We ran HSE06 (partly with r²SCAN force constants) + T-matrix and Boltzmann transport on P at the B position in BN [F4̄3m] (1E20 defects/cc, defect charge +2, free-carrier scattering off) (remark: the same calculation in r2SCAN missed its lab check on dopants that give free carriers) and found that its κ_lat at 300 K with the defects modeled as pure mass disorder is 539 W/mK.
When Ga at the Zn position in ZnO (charge state +1, free-carrier scattering neglected, defect concentration 1 × 10²⁰ cm⁻³, directionally averaged) is calculated with HSE06 (partly with r²SCAN force constants) + T-matrix and Boltzmann transport (remark: the same calculation in r2SCAN missed its lab check on dopants that give free carriers), the κ_lat at 300 K with the defects modeled as pure mass disorder is 54.1 W/mK.
When Cl at the C position in zinc-blende SiC (1E20 defects/cc, defect charge +1, free-carrier scattering off) is calculated with r²SCAN + T-matrix and Boltzmann transport (remark: this method missed its lab check on dopants that give free carriers; the defect's scattering is probably a little low; may not be converged in the phonon mesh), the κ_lat at 300 K with the defect modeled as a pure force-constant perturbation is 256 W/mK.
When As at the Al position in AlN (neutral defects, 1 × 10²⁰ cm⁻³, directionally averaged) is calculated with HSE06 (partly with r²SCAN force constants) + T-matrix and Boltzmann transport (remark: the same calculation in r2SCAN missed its lab check), the κ_lat at 300 K with the defects modeled as pure mass disorder is 182 W/mK and the κ_lat at 300 K with the defect modeled as a pure force-constant perturbation is 149 W/mK.
When As at the O position in beta-Ga₂O₃ (threefold-coordinated O site with two tetrahedral Ga neighbors, -1 charge state, As displaced off-site, free-carrier scattering neglected, directionally averaged) is calculated with PBEsol (partly with r²SCAN force constants) + T-matrix and Boltzmann transport (remark: the same calculation in r2SCAN missed its lab check on dopants that give free carriers; the defect's scattering is probably a little low), the phononic thermal conductivity at 300 K with 1 × 10¹⁷ defects per cubic centimeter is 17.0 W/mK, the lattice thermal conductivity (LTC) with 1 × 10^18 defects/cm^3 at T = 300 K is 16.9 W/mK, the phonon contribution to the thermal conductivity at 300 K with 1 × 10¹⁹ defects per cm³ is 16.3 W/mK, the kph (300 K, defect conc. 1e20 cm⁻³) is 12.7 W/mK and the lattice part of the thermal conductivity at 300 K with 1 × 10²¹ defects per cm³ is 6.47 W/mK.
We ran HSE06 (partly with r²SCAN force constants) + T-matrix and Boltzmann transport on As at the Hf position in baddeleyite-type HfO₂ (1 × 10²⁰ defects per cm³ in the -1 charge state, phonon-carrier scattering not included, axes chosen so that a < b < c) (remark: the same calculation in r2SCAN missed its lab check on dopants that give free carriers; the defect's scattering is probably a little low; the host's anharmonic force constants fit less well than usual) and found that its κL along a at 300 K is 12.0 W/mK, its phonon thermal conductivity in the b direction at 300 K is 12.8 W/mK and its κ_lat normal to the ab plane at 300 K is 10.3 W/mK.
When N on P's site in zinc-blende InP [F-43m] (neutral, 1e20 defects/cm³) is calculated with HSE06 (partly with r²SCAN force constants) + T-matrix and Boltzmann transport (remark: the same calculation in r2SCAN missed its lab check), the lattice contribution to thermal conductivity at 300 K including boundary scattering with Lb = 20 nm is 4.25 W/mK, the lattice contribution to thermal conductivity at 300 K including boundary scattering with Lb = 100 nm is 10.8 W/mK and the lattice contribution to thermal conductivity at 300 K including boundary scattering with Lb = 1000 nm is 26.3 W/mK.
When F at the O position in α-Al₂O₃ (charge state +1, free-carrier scattering neglected, defect concentration 1 × 10²⁰ cm⁻³, directionally averaged) is calculated with HSE06 (partly with r²SCAN force constants) + T-matrix and Boltzmann transport (remark: the same calculation in r2SCAN missed its lab check on dopants that give free carriers; the defect's scattering is probably a little low), the lattice contribution to thermal conductivity at 300 K including boundary scattering with Lb = 20 nm is 12.0 W/mK, the lattice contribution to thermal conductivity at 300 K including boundary scattering with Lb = 100 nm is 20.0 W/mK and the lattice contribution to thermal conductivity at 300 K including boundary scattering with Lb = 1000 nm is 29.6 W/mK.
We ran PBEsol (partly with r²SCAN force constants) + T-matrix and Boltzmann transport on Hf at the Mg position in MgO (defect charge +2, carrier-phonon scattering not included) (remark: the same calculation in r2SCAN missed its lab check on dopants that give free carriers; the defect's scattering is probably a little low) and found that its phononic thermal conductivity at 300 K with 1 × 10¹⁷ defects per cubic centimeter is 54.2 W/mK, its lattice thermal conductivity (LTC) with 1 × 10^18 defects/cm^3 at T = 300 K is 53.8 W/mK, its phonon contribution to the thermal conductivity at 300 K with 1 × 10¹⁹ defects per cm³ is 50.6 W/mK, its kph (300 K, defect conc. 1e20 cm⁻³) is 35.5 W/mK and its lattice part of the thermal conductivity at 300 K with 1 × 10²¹ defects per cm³ is 12.9 W/mK.
We ran PBEsol (partly with r²SCAN force constants) + T-matrix and Boltzmann transport on interstitial Al in cubic diamond (C) (q = +2, 1 unpaired spin, without phonon-carrier scattering) (remark: the same calculation in r2SCAN missed its lab check on dopants that give free carriers; leaves out scattering by the defect's spin or reorientation; from a small supercell, whose images affect the defect strongly) and found that its phononic thermal conductivity at 300 K with 1 × 10¹⁷ defects per cubic centimeter is 2290 W/mK, its lattice thermal conductivity (LTC) with 1 × 10^18 defects/cm^3 at T = 300 K is 2130 W/mK, its phonon contribution to the thermal conductivity at 300 K with 1 × 10¹⁹ defects per cm³ is 1390 W/mK and its kph (300 K, defect conc. 1e20 cm⁻³) is 559 W/mK.
We ran r²SCAN + T-matrix and Boltzmann transport on Sb at the Ga position in GaInZnO₄ [R3m] (direction-averaged, ordered cell, neutral charge state, n_def = 1×10^20 cm^-3) (remark: this method missed its lab check; the real, disordered material conducts heat much less well; rough, as an atom is too loosely held to be harmonic) and found that its lattice contribution to thermal conductivity at 300 K including boundary scattering with Lb = 20 nm is 4.75 W/mK, its lattice contribution to thermal conductivity at 300 K including boundary scattering with Lb = 100 nm is 7.46 W/mK and its lattice contribution to thermal conductivity at 300 K including boundary scattering with Lb = 1000 nm is 10.6 W/mK.
We ran r²SCAN + T-matrix and Boltzmann transport on Re at the Si position in zinc-blende Ge₀.₅Si₀.₅ [F4̄3m] (ordered approximant, net defect charge -1 e, 1×10²⁶ defects/m³, e-ph scattering omitted) (remark: this method missed its lab check on dopants that give free carriers; the real, disordered material conducts heat much less well) and found that its lattice contribution to thermal conductivity at 300 K including boundary scattering with Lb = 20 nm is 7.64 W/mK, its lattice contribution to thermal conductivity at 300 K including boundary scattering with Lb = 100 nm is 14.9 W/mK and its lattice contribution to thermal conductivity at 300 K including boundary scattering with Lb = 1000 nm is 23.8 W/mK.
We ran PBEsol (partly with r²SCAN force constants) + T-matrix and Boltzmann transport on Ti at the Al position in AlAs (1E20 defects/cc, defect charge +1, free-carrier scattering off) (remark: the same calculation in r2SCAN missed its lab check on dopants that give free carriers; the defect's scattering is probably a little low) and found that its κ_lat at 300 K with the defect modeled as a pure force-constant perturbation is 35.4 W/mK.
When Ta on Sn's site in rutile SnO2 [P42/mnm] (charge +1, no free-carrier scattering, 1e20 defects/cm³, averaged over directions) is calculated with HSE06 (partly with r²SCAN force constants) + T-matrix and Boltzmann transport (remark: the same calculation in r2SCAN missed its lab check on dopants that give free carriers), the κ_lat at 300 K with the defects modeled as pure mass disorder is 42.9 W/mK.
We ran PBEsol (partly with r²SCAN force constants) + T-matrix and Boltzmann transport on Zr on Si's site in β-Si3N4 [P63/m] (neutral, averaged over directions) (remark: the same calculation in r2SCAN missed its lab check; may not be converged in the phonon mesh; this method makes the pure crystal's conductivity far too high) and found that its phononic thermal conductivity at 300 K with 1 × 10¹⁷ defects per cubic centimeter is 162 W/mK, its lattice thermal conductivity (LTC) with 1 × 10^18 defects/cm^3 at T = 300 K is 156 W/mK, its phonon contribution to the thermal conductivity at 300 K with 1 × 10¹⁹ defects per cm³ is 121 W/mK and its kph (300 K, defect conc. 1e20 cm⁻³) is 57.4 W/mK.
We ran HSE06 (partly with r²SCAN force constants) + T-matrix and Boltzmann transport on Ta at the In position in bixbyite In₂O₃ (In site with C2 symmetry, charge state +2, free-carrier scattering neglected, defect concentration 1 × 10²⁰ cm⁻³) (remark: the same calculation in r2SCAN missed its lab check on dopants that give free carriers; the defect's scattering is probably a little low) and found that its κ_lat at 300 K with the defect modeled as a pure force-constant perturbation is 11.8 W/mK.